{"compound": "SnLuSbO6(0001) surface", "space_group": "P312", "method": "DFT-r2SCAN", "surface energy σ [J/m²]": 1.40}
{"compound": "Ti4NiC2", "space_group": "Cmcm", "system": "(001) surface, no spin", "method": "DFT-r2SCAN", "surface energy σ [J/m²]": 2.44}
{"compound": "BiRhCa(210) surface", "space_group": "Pnma", "method": "r²SCAN+rVV10", "surface energy σ [J/m²]": 1.02}
{"compound": "bcc elemental iron(111) surface", "space_group": "Im-3m", "method": "r²SCAN+rVV10", "surface energy σ [J/m²]": 3.09, "measured": "Fe (bcc, Im-3m): mean surface energy 2.1 J/m²"}